Simulation summary

Ca-Y-Pd compound Ca₃Y₃Pd₄ in Amm2 by r²SCAN -> D(EF) 0.68 per eV per atom
potassium bismuth oxide K₃BiO₄ in P-1 by HSE -> calculated min. direct gap 2.92 eV, calculated Eg^SOC 2.95 eV, calculated Eg^dir (with SOC) 2.95 eV
ScNi9Sb2 in P4/mmm by r²SCAN -> interband part of Im ε(ω) at a photon energy of 3 eV 11, interband part of Im ε(ω) at a photon energy of 5 eV 8.2
Ba₂OSb₂Zn₂ in P6₃/mmc by r2SCAN+rVV10 -> avg. Bader vol. (Ba) 26.9 Å³, avg. Bader vol. (Zn) 16.5 Å³, avg. Bader vol. (Sb) 40.7 Å³, avg. Bader vol. (O) 14.2 Å³
scandium nickel silicide Sc₂Ni₂Si in Immm by r²SCAN -> absolute value of the nuclear quadrupole coupling constant of nickel 19.8 MHz, highest Ni NQR frequency 9.88 MHz, electric field gradient (EFG) Vzz at silicon nuclei 2.65 ×10²¹ V/m², (Vxx − Vyy)/Vzz at the Si site 0.79
Mg-Pt-Ag compound MgPtAg₂ in P4/mmm by r²SCAN -> interband part of Im ε(ω) at a photon energy of 3 eV 9.6, interband part of Im ε(ω) at a photon energy of 5 eV 4.4
Cu₂Ga₃Hf₂NiZr in Amm2 by r²SCAN -> unscreened Drude plasma frequency ħω_p 2.72 eV, smallest eigenvalue of the unscreened plasma frequency tensor 1.93 eV, first (lowest) plasmon energy 16.01 eV, solar absorptance of an opaque sample 45 %, visible light transmittance of a 10 nm film 23 %, width of the hyperbolic frequency range 0.00 eV
sodium lithium magnesium fluoride NaLiMgF₄ in Imma by r²SCAN -> energy above the hull (EAH) 62 meV atom⁻¹, crystal binding energy relative to isolated atoms 4.48 eV/atom, density 2.64 g/cm³
Sr-Ag-In-Sn compound SrAg₂InSn in Imm2 by r²SCAN -> Sn 5s orbital occupancy per atom 1.5, occupied Sn 5s band center relative to the Fermi level -7.45 eV, Sn 5p orbital occupancy per atom 3.4, occupied Sn 5p band center relative to the Fermi level -2.39 eV
lanthanum rhodium telluride LaRhTe in P6₃/mmc by r²SCAN -> formation enthalpy -1.27 eV/atom
Ba-Zn-In compound Ba₂ZnIn₇ in P-4m2 by r²SCAN -> L* 82, CIE 1976 a* coordinate 0.00, CIELAB b* -3, CIE 1976 a,b chroma 3
cesium rubidium lead bromide CsRb₂PbBr₅ in Immm by HSE -> calculated min. direct gap 3.47 eV, calculated Eg^SOC 2.77 eV, calculated Eg^dir (with SOC) 2.85 eV
K3PaU2As6 in C2/m by HSE -> calculated min. direct gap 1.44 eV
sodium niobium tungsten oxide NaNb₂WO₈ in P-1 by r2SCAN+U shifted to the HSE06 gap -> refractive index at 589 nm in a direction 30° from the a axis 2.11, real part of the refractive index at 589 nm with the electric field 26° off the b axis 2.22, refractive index (589 nm, 17° from c) 2.64
Sr2YWO6 in P21/c by r2SCAN+U -> W-projected spin moment magnitude from a calculation with spin-orbit coupling 0.43 μB, net spin magnetic moment including spin–orbit interaction 0.97 μB per formula unit
YPSe2S2 in P-1 by r2SCAN+rVV10 -> stiffness matrix element C44 10.0 GPa, stiffness matrix element C55 13.6 GPa, stiffness matrix element C66 10.1 GPa, stiffness matrix element C14 1.5 GPa, stiffness matrix element C15 -7.9 GPa, stiffness matrix element C16 -8.7 GPa